First-principles data

Fe5Ge7 (space group I4mm) was studied in LDA, where its net magnetic moment μ equals 0.46 μB/atom.